Calculated properties

| Crystal | Case | Theory | min. d(Br–Rh), adsorbate Br to surface Rh [Å] |
|---|---|---|---|
| Rh(111) with adsorbed Br2 and no other surface species or termination layer | coverage 1.01 per nm², reacted: split into 2 × Br (on Rh), 1 Br-Br bond opened | vdW-DF2 | 2.67 |